Calculated properties

Nb4NiSi [P4/mcc], platinum replacing nickel, 1 in every 4 substituted / DFT (PBEsol) / substitutional energy -0.67 eV
sinoite (Si2N2O), germanium replacing silicon, 1 in every 12 substituted / r2SCAN meta-GGA (remark: doubtful) / substitutional energy 3.04 eV
MoP2 [P63/mmc], niobium replacing molybdenum, 1 in every 8 substituted / DFT (PBEsol) (remark: doubtful: it includes the strain energy of another functional's geometry) / substitutional energy -0.21 eV
HfSTe [P-6m2], Sb substituting for S, 1 in 8 / vdW-DF2 (remark: doubtful: it includes the strain energy of another functional's geometry) / substitutional energy 2.08 eV
ordered Si2.5Ge1.5C [Cm], antimony replacing germanium (site 2 of 3), 1 in every 9 substituted / r²SCAN+SOC (remark: doubtful: it includes the strain energy of another functional's geometry) / substitutional energy 1.38 eV
SnSiO4 [Cmmm], Bi substituting for Sn, 1 in 4 / PBE+D3 / substitutional energy 3.23 eV
ordered Ge1.5Si1.5N4 [P-6], oxygen replacing nitrogen (next to 3 Ge), 1 in every 16 substituted / MACE-MPA-0+D3(BJ) (machine-learned potential) / substitutional energy -1.70 eV
Hf5NbC6 [P-3m1], tantalum replacing niobium, 1 in every 4 substituted / DFT (PBEsol) / substitutional energy -0.20 eV
rock-salt ZrN [Fm-3m], carbon replacing nitrogen, 1 in every 16 substituted / SevenNet-0 (machine-learned potential) / substitutional energy 1.30 eV
chalcopyrite CuGaSe2, mercury replacing copper, 1 in every 8 substituted / SevenNet-l3i5 (machine-learned potential) / substitutional energy 0.57 eV
In2GaAl2N5 [R3m], lead replacing indium (site 2 of 2), 1 in every 6 substituted / DFT (PBEsol) / substitutional energy 2.37 eV
InGa2Al2As5 [Cm], Mg substituting for Ga (site 1 of 2), 1 in 6 / PET-MAD-S 1.6 (machine-learned potential) / substitutional energy 0.07 eV